crystal; symmetry; system; functional; remark; E_surf with the bulk solid and H2 molecules as reference states [J/m²]
monoclinic Si (elemental silicon); P21/m; (010) slab, 11.5 Å film, hydrogen-capped; DFT-r2SCAN; -; 0.098
tetragonal SnGe2; I41/amd; (101) slab, 8.2 Å film, hydrogen-capped; DFT-HSE06; doubtful: it includes the strain energy of another functional's geometry; 0.323
monoclinic Ge2Si; P21; (001) slab, 11.7 Å film, hydrogen-capped; DFT-PBEsol; -; 0.434
tetragonal SnGe4Si; I-4m2; (100) slab, 4.1 Å film, hydrogen-capped; LAK; doubtful: it includes the strain energy of another functional's geometry; 0.225